Relaxed structures from a DFT study of Al on Si's site next to interstitial Cr in Si (Fd-3m)

They can include metastable forms and reference structures, such as a clean host or a free molecule. Learned potentials proposed many of the starting structures, and made any amorphous part.

A periodic cell (AlCrSi215, charge +1, net moment 4 μB), relaxed in HSE06:
217
Lattice="16.3327 0 0 0 0 16.3327 0 -16.3327 0" pbc="T T T"
Si 0.681 -15.651 0.683
Si 6.126 -15.653 0.681
Si 11.554 -15.658 0.697
Si 3.4 -12.928 0.681
Si 8.85 -12.929 0.692
Si 14.291 -12.93 0.688
Si 0.681 -10.21 0.683
Si 6.132 -10.203 0.69
Si 11.569 -10.207 0.685
Si 3.408 -7.476 0.69
Si 8.848 -7.485 0.681
Si 14.291 -7.484 0.682
Si 0.681 -4.764 0.679
Si 6.128 -4.764 0.679
Si 11.568 -4.764 0.681
Si 3.405 -2.043 0.679
Si 8.847 -2.044 0.678
Si 14.288 -2.05 0.688
Si 4.762 -14.294 2.04
Si 10.209 -14.289 2.05
Si 15.654 -14.292 2.045
Si 2.041 -11.57 2.044
Si 7.485 -11.569 2.049
Si 12.932 -11.565 2.046
Si 4.764 -8.847 2.046
Si 10.207 -8.846 2.043
Si 15.65 -8.847 2.042
Si 2.041 -6.125 2.04
Si 7.487 -6.125 2.041
Si 12.929 -6.124 2.042
Si 4.766 -3.405 2.038
Si 10.208 -3.403 2.04
Si 15.653 -3.406 2.043
Si 2.045 -0.682 2.041
Si 7.488 -0.683 2.038
Si 12.931 -0.682 2.045
Si 3.404 -15.655 3.402
Si 8.854 -15.656 3.394
Si 14.292 -15.654 3.404
Si 0.682 -12.932 3.405
Si 6.119 -12.931 3.403
Si 11.572 -12.929 3.404
Si 3.402 -10.209 3.404
Si 8.847 -10.208 3.404
Si 14.294 -10.207 3.406
Si 0.681 -7.487 3.402
Si 6.128 -7.487 3.403
Si 11.568 -7.485 3.402
Si 3.408 -4.775 3.391
Si 8.848 -4.765 3.401
Si 14.291 -4.765 3.401
Si 0.682 -2.043 3.401
Si 6.129 -2.046 3.396
Si 11.57 -2.045 3.402
Si 7.501 -14.292 4.743
Si 2.043 -3.425 4.742
Si 2.042 -14.295 4.763
Si 12.929 -14.293 4.762
Si 4.757 -11.572 4.77
Si 10.208 -11.569 4.762
Si 15.655 -11.57 4.765
Si 2.043 -8.847 4.764
Si 7.486 -8.849 4.764
Si 12.93 -8.845 4.762
Si 4.766 -6.128 4.761
Si 10.208 -6.126 4.763
Si 15.653 -6.122 4.76
Si 7.488 -3.405 4.761
Si 12.931 -3.404 4.762
Si 4.77 -0.687 4.755
Si 10.209 -0.683 4.759
Si 15.654 -0.68 4.765
Si 0.687 -15.654 6.128
Si 6.157 -15.659 6.093
Si 11.567 -15.654 6.12
Si 3.4 -12.941 6.132
Si 8.846 -12.93 6.119
Si 14.291 -12.933 6.12
Si 0.686 -10.213 6.127
Si 6.124 -10.211 6.124
Si 11.565 -10.204 6.118
Si 3.405 -7.487 6.124
Si 8.847 -7.488 6.122
Si 14.288 -7.478 6.116
Si 0.682 -4.765 6.123
Si 6.129 -4.77 6.12
Si 11.57 -4.764 6.121
Si 3.41 -2.078 6.088
Si 8.853 -2.046 6.12
Si 14.292 -2.044 6.122
Si 4.811 -14.3 7.443
Si 2.05 -0.731 7.434
Si 10.203 -14.294 7.479
Si 15.639 -14.3 7.488
Si 2.044 -11.571 7.503
Si 7.485 -11.571 7.484
Si 12.917 -11.577 7.474
Si 4.767 -8.846 7.483
Si 10.206 -8.846 7.484
Si 15.661 -8.831 7.471
Si 2.045 -6.125 7.484
Si 7.488 -6.128 7.483
Si 12.931 -6.121 7.484
Si 4.77 -3.411 7.479
Si 10.21 -3.407 7.483
Si 15.654 -3.4 7.486
Si 7.494 -0.687 7.479
Si 12.922 -0.688 7.478
Si 3.528 -15.788 8.711
Si 8.848 -15.656 8.843
Si 14.275 -15.659 8.84
Si 0.608 -12.886 8.844
Si 6.129 -12.936 8.846
Si 11.555 -12.927 8.842
Si 3.417 -10.213 8.849
Si 8.844 -10.205 8.843
Si 14.219 -10.129 8.803
Si 0.681 -7.483 8.848
Si 6.126 -7.485 8.846
Si 11.555 -7.47 8.84
Si 3.404 -4.764 8.844
Si 8.854 -4.772 8.842
Si 14.293 -4.762 8.845
Si 6.157 -2.074 8.84
Si 0.687 -2.038 8.844
Si 11.567 -2.046 8.845
Al 2.22 -14.4 10.096
Si 7.491 -14.293 10.205
Si 12.905 -14.306 10.193
Si 10.2 -11.567 10.206
Si 4.793 -11.55 10.214
Si 15.538 -11.493 10.156
Si 2.051 -8.853 10.197
Si 7.499 -8.833 10.206
Si 12.896 -8.814 10.221
Si 4.762 -6.126 10.205
Si 10.209 -6.116 10.209
Si 15.654 -6.121 10.207
Si 2.042 -3.402 10.204
Si 7.501 -3.423 10.207
Si 12.93 -3.404 10.206
Si 4.811 -0.723 10.199
Si 10.204 -0.687 10.205
Si 15.639 -0.676 10.199
Cr 0.728 -13.003 11.496
Si 0.608 -15.653 11.614
Si 6.129 -15.653 11.563
Si 11.555 -15.656 11.571
Si 3.468 -12.892 11.608
Si 8.845 -12.93 11.569
Si 14.228 -12.93 11.568
Si 0.682 -10.199 11.574
Si 6.15 -10.194 11.568
Si 11.551 -10.2 11.568
Si 3.399 -7.485 11.57
Si 8.85 -7.474 11.569
Si 14.292 -7.479 11.568
Si 0.682 -4.761 11.567
Si 6.119 -4.763 11.568
Si 11.573 -4.762 11.569
Si 3.4 -2.033 11.558
Si 8.846 -2.047 11.568
Si 14.292 -2.045 11.566
Si 4.794 -14.285 12.95
Si 10.199 -14.293 12.932
Si 7.494 -11.565 12.934
Si 12.902 -11.556 12.943
Si 4.783 -8.831 12.921
Si 10.202 -8.837 12.935
Si 15.639 -8.849 12.939
Si 2.041 -6.122 12.929
Si 7.485 -6.117 12.929
Si 12.932 -6.12 12.934
Si 4.757 -3.396 12.927
Si 10.208 -3.405 12.929
Si 15.655 -3.4 12.928
Si 2.044 -0.663 12.928
Si 7.485 -0.682 12.928
Si 12.917 -0.692 12.922
Si 15.538 -14.342 13.007
Si 2.119 -11.499 13.001
Si 8.844 -15.656 14.293
Si 3.417 -15.65 14.287
Si 0.682 -12.925 14.302
Si 6.15 -12.931 14.305
Si 11.551 -12.93 14.299
Si 8.848 -10.202 14.296
Si 14.275 -10.205 14.295
Si 0.681 -7.483 14.289
Si 6.132 -7.476 14.295
Si 11.569 -7.481 14.292
Si 3.402 -4.762 14.29
Si 8.848 -4.762 14.291
Si 14.294 -4.759 14.292
Si 0.686 -2.039 14.286
Si 6.124 -2.043 14.288
Si 11.565 -2.048 14.295
Si 14.218 -15.695 14.37
Si 3.453 -10.146 14.353
Si 2.051 -14.302 15.647
Si 7.486 -3.403 15.649
Si 7.499 -14.293 15.666
Si 12.896 -14.278 15.686
Si 4.783 -11.578 15.668
Si 10.202 -11.563 15.661
Si 15.638 -11.56 15.65
Si 2.034 -8.825 15.674
Si 7.486 -8.844 15.655
Si 12.923 -8.84 15.659
Si 4.764 -6.12 15.652
Si 10.207 -6.123 15.653
Si 15.65 -6.124 15.652
Si 2.043 -3.401 15.651
Si 12.93 -3.404 15.653
Si 4.767 -0.683 15.653
Si 10.206 -0.682 15.653
Si 15.661 -0.695 15.667
